Calculated properties

Task: estimate the HSE result for N substituting for O (site 1 of 4) in SrSnO3 [C2221] (1 in 24) (remark: doubtful: it includes the strain energy of another functional's geometry).
Answer: substitution energy E_sub 5.32 eV

Task: estimate the GGA-PBEsol result for the (001) surface of FeZn2 [Cmcm] (8.4 Å film).
Answer: density of electronic states g(E) within roughly 0.2 eV on either side of the Fermi level 0.655 states/eV per atom, spin polarisation near the Fermi level -37.75 % and maximum local spin moment 2.456 μ_B

Q: What does r²SCAN give for the (110) surface of Hf2NbGe [P4/mmm] (9.8 Å film)?
A: The work function Φ is 4.30 eV.

Q: What does r²SCAN give for Cs2SrSn2Se4 [C2/m]?
A: The volume is 35.6 A^3/atom.

Task: estimate the r²SCAN result for the point defect Se_Te (site 1 of 2) in ordered Y2Si0.5Ge0.5Te [P2/m] (1/8 substitution).
Answer: substitution energy E_sub -0.68 eV

Task: estimate the OFR2 result for a neutral Ba interstitial in Ba5Ga5Sn [P-6m2] (33-atom cell).
Answer: density of electronic states g(E) within roughly 0.4 eV on either side of the Fermi level 0.357 states/eV per atom

Q: What does r²SCAN give for V substituting for Nb in NbRh [P4/mmm] (1 in 16)?
A: The lattice constant a is 2.845 angstrom, the unit cell dimension c is 3.833 angstrom, the mean dopant–neighbour distance over the 12 closest atoms is 2.745 angstrom and the volume change per atom is -0.804 %.

Q: What does GGA-PBEsol give for MgNb2Ir2 [P4/mbm]?
A: The E_form is -0.38 eV per atom.

Task: estimate the r²SCAN result for Re substituting for Ti in Ti3Pt [Pm-3n] (1 in 24).
Answer: lattice constant a 5.013 angstrom, mean dopant–neighbour distance over the 14 closest atoms 2.894 angstrom and volume change per atom -0.582 %

Task: estimate the GGA-PBEsol result for the point defect Ti_i^0 in TiSn3S8 [R-3m] (supercell size: 24 atoms) (remark: doubtful).
Answer: total spin magnetic moment of the cell 0.070 μ_B and maximum local spin moment 0.026 μ_B

Q: What does GGA-PBEsol give for the (001) surface plane of Pd3AsSe [C2/m] (thickness t = 19.2 Å)?
A: The work function Φ is 4.86 eV.

Task: estimate the SevenNet-l3i5 (machine-learned potential) result for the (110) surface of MgRhCuSn [F-43m] (8.9 Å film).
Answer: E_surf 0.76 J m-2

Q: What does SG4 give for a sheet of Po2Bi2S [R-3m] (1 layer)?
A: The electron affinity (EA) is 4.17 eV.

Q: What does GGA-PBEsol give for LuAlHF5 [I4mm]?
A: The harmonic mean of the directional hole effective masses is 6.005 m_e and the maximum phonon frequency at Γ (simulation cell) is 1820 cm^-1.

Q: What does PBEsol+D3 give for the point defect v_Ga^0 (site 5 of 8) in a sheet of ordered GaTe0.5Se0.25S0.25 (supercell size: 32 atoms) (remark: doubtful)?
A: The VBM depth below vacuum is 5.26 eV.

Q: What does GGA-PBEsol give for K2SrZn2Se4 [C2/m]?
A: The E_form is -1.16 eV per atom.

Q: What does PET-OMat-S (machine-learned potential) give for VRhNiZn [P4mm]?
A: The lowest optical phonon frequency at Γ (imaginary shown as negative) is 124.7 cm^-1.

Q: What does PET-OMat-S (machine-learned potential) give for Nb4Pt [C2/m]?
A: The volume is 17.6 A^3/atom.

Q: What does HSE give for the point defect Fe_Al in zinc-blende aluminum antimonide (1/27 substitution) (remark: doubtful)?
A: The substitution energy E_sub is 1.58 eV.

Q: What does PET-OMAD-S (machine-learned potential) give for the point defect v_S^0 in MoTaS2Se2 [P-6m2] (24-atom supercell, elemental reference states) (remark: doubtful: it includes the strain energy of another functional's geometry)?
A: The formation energy E_f is 3.19 eV.

Q: What does GGA-PBEsol give for the (11-20) surface plane of SrLaCu2Sb2 [P-3m1] (thickness t = 8.8 Å)?
A: The density of electronic states g(E) within roughly 0.2 eV on either side of the Fermi level is 0.413 states/eV per atom.

Task: estimate the PET-OMat-S (machine-learned potential) result for ordered BaMnAl0.5In2.5 [I4/mmm] (remark: not the ground state).
Answer: isotropic aggregate VS 2.284 km s⁻¹ and Debye temperature from elastic constants 253.4 K

Q: What does PBEsol0 give for Cd4MgSeTe4 [P1]?
A: The calculated bandgap energy is 2.14 eV.

Task: estimate the r2SCAN+rVV10 result for the point defect Ir_Co (site 4 of 5) in RuCo5 [P-3m1] (Ir doping level: 10%).
Answer: density of electronic states g(E) within roughly 0.4 eV on either side of the Fermi level 0.897 states/eV per atom, spin polarisation near the Fermi level -43.01 %, total spin magnetic moment of the cell 16.52 μ_B and maximum local spin moment 1.984 μ_B